Simulation summary

## Ti3Ni3InGa2 (Amm2)
MACE-MPA-0 (machine-learned potential) results
shear modulus (Hill average): 45.83 GPa
Young's modulus (Hill average): 123.2 GPa
highest zone-centre vibration of the computed cell: 242.8 cm⁻¹
energy of mixing from TiNiGa and TiNiIn in the P-62m structure: 2.096 meV/atom
Poisson's ratio (Hill average): 0.344
longitudinal speed of sound in a polycrystal: 5.177 km/s

## GeSr₂Zn₃ (Pmm2, no. 25)
PET-OMat-S (machine-learned potential) results
shear modulus (Hill average): 20.01 GPa
Young's modulus (Hill average): 50.79 GPa
Poisson's ratio (Hill average): 0.269
longitudinal speed of sound in a polycrystal: 3.647 km/s
transverse speed of sound in a polycrystal: 2.049 km/s
elastic Debye temperature: 229.8 K